First-principles data

| compound | symmetry | case | theory | ionization energy [eV] |
|---|---|---|---|---|
| Sr3(BO3)As | P63/mmc | (0001) surface, ending in half a plane of As over Sr, from the bulk band edges | HSE06 | 5.88 |
| RhSbP | P21/c | (100)-oriented surface, top layer Sb, then Rh, from the bulk band edges | HSE06 | 5.00 |
| Mg2TaN3 | C2/c | (100) surface, ending in MgN over TaN, from the bulk band edges | HSE06 | 4.39 |
| Sn2Mg2AsP3 | C2 | (11-1)-oriented surface, top layer MgSnP2, then MgSnAsP, from the bulk band edges | r²SCAN+rVV10 | 5.44 |
| W2BaO6 | C2/m | (021)-oriented surface, top layer 2 O, then W, from the bulk band edges | HSE06 | 4.65 |
| CsNH4O | P21/c | (011)-oriented surface, top layer H (out of NH2O), then NHO (out of NH2O) and CsH, from the bulk band edges | r²SCAN+rVV10 | 4.73 |
| C10H8Br4CdN2 | P21/c | (11-2)-oriented surface, top layer Br (out of HBr2), then Cd, HBr2 and N, from the bulk band edges | HSE06 | 7.23 |
| SrZr4As6O24 | R-3 | (10-14)-oriented surface, top layer O, then Zr2O2, from the bulk band edges | r2SCAN | 7.82 |
| cubic NiRbF3 | - | (210)-oriented surface, top layer 0.5 F (out of RbF), then NiF1.5 (out of NiF2) and RbF, from the bulk band edges | HSE06 | 8.42 |
| CaSnO2S | P4mm | (110) surface, ending in half a plane of O over CaSnS, from the bulk band edges | HSE06 | 7.70 |
| Y2Se3 | Fddd | (103) surface, ending in Y2Se3 over Y2Se3, from the bulk band edges | HSE06 | 5.79 |
| BeB2C2 | Pmmn | (011)-oriented surface, top layer 2 C, then Be, from the bulk band edges | r2SCAN | 5.26 |
| Ag2AsPSe4 | P1 | (1-10)-oriented surface, top layer Ag, then Se, from the bulk band edges | r²SCAN+rVV10 | 5.68 |
| La2Ba9S12 | C2/m | (13-3)-oriented surface, top layer 2 S, then Ba9La2S8, from the bulk band edges | r²SCAN+rVV10 | 4.81 |
| AgLaBaSe3 | Cmcm | (001)-oriented surface, top layer a half layer of BaAgSe, then Se, from the bulk band edges | HSE06 | 5.21 |
| L-SbOF | Pnma | (001) surface, ending in Sb over O, from the bulk band edges | HSE06 | 5.55 |